Calculated properties

Q: What does HSE06 on r2SCAN geometries give for an O atom (neighbours Ga at 1.87 Å (which has 3 O), In at 2.04 Å (5 O), In at 2.27 Å (5 O), Zn at 2.31 Å (4 O); 2.82 Å from the defect) at an O vacancy holding one H (charge 0; as H on metal; the missing O was bonded to 3 In and 1 Zn; nearest metals Zn at 1.8 Å, In at 2.2 Å, In at 2.4 Å, In at 2.6 Å and Zn at 3.0 Å) in a-InGaZnO4 (remark: not checked against measurements; a learned potential made the glass; it may ionize in a larger cell; this form is never the stable one in HSE06)?
A: The ¹⁷O Fermi contact term is -85.0 MHz, the ¹⁷O hyperfine principal value (smallest in magnitude) is -71.0 MHz, the principal ¹⁷O hyperfine coupling constant of intermediate magnitude is -72.0 MHz and the largest-magnitude ¹⁷O A-tensor principal component is -112 MHz.